Computed values

ScCu2GaO4 in P2/m
functional: DFT-PBE
lowest optical phonon at the zone centre (negative if imaginary): 55.11 cm⁻¹
mean electronic relative permittivity: 5.981